According to DFT-LDA, tetragonal Mg₄As₂O (#139) has a formation energy of -1.28 eV/atom.

According to r2SCAN meta-GGA, hexagonal La₂TeSeH₂ (#187) has a calculated band gap of 2.10 eV.

According to MACE-MPA-0 (machine-learned potential), cubic Zr-Pt compound ZrPt₇ (#225) has a bulk modulus of 231 GPa.

At the r2SCAN-L level, Pt2Mo-type MoNi₂ shows a volume of 12.2 Å³/atom.